First-principles data

## AgInS2 in R-3m, #166, at 16 GPa
WC results
density of electronic states g(E) within roughly 0.2 eV on either side of the Fermi level: 0.148 states/eV per atom

## t-ZrO2
DFT (PBEsol) results
energy relative to the Pca21 phase: 8.87 meV atom⁻¹

## CAtN in R3m, #160, on the lattice of CIN
TASK results
calculated electronic band gap: 4.74 eV

## InTe in Pm-3m, #221
mBEEF results
density of electronic states g(E) within roughly 0.2 eV on either side of the Fermi level: 0.620 states/eV per atom
average band velocity magnitude at EF: 7.545 10⁵ m/s

## Pb4BeS4Te in I4/m, #87
DFT (PBEsol) results
electron effective mass: 0.25 m₀

## GaAl5As4Sb2 in P3m1, #156
hybrid DFT (HSE06) results
formation energy from the elements: -0.45 eV/atom

## W6Ni7 in R-3m, #166
PET-OMat-S (machine-learned potential) results
bulk modulus B: 254 GPa

## Ir4NiCu5 in P3m1, #156
vdW-DF-C09 results
calculated electronic band gap: 0.00 eV